Calculations on tetragonal LuBiV2O8 [I-4m2] with HSE06 (remark: doubtful: it includes the strain energy of another functional's geometry) yield a mixing energy relative to BiVO4 and LuVO4 in the I41/amd structure of 9.327 meV per atom.